## Sn7Si (space group R3m), -0.75% biaxial strain in the (11-20) plane
MS-PBEl results
density of states within about 0.2 eV of the Fermi level: 0.054 states/eV per atom

## Ca$_{4}$MgTe$_{4}$S (space group #71)
revTPSS results
remark: doubtful: it includes the strain energy of another functional's geometry
energy of mixing from Ca4MgS5 and Ca4MgTe5 in the Immm structure: 32.86 meV/atom